Simulation summary

r2SCAN+U shifted to the HSE06 gap gives Mn3O4F2 (C2/m) a refractive index at 589 nm (nearly perpendicular to the ab plane) of 2.65, a refractive index at 589 nm (at 7° from a) of 3.00 and a refractive index at 589 nm (along b) of 3.13.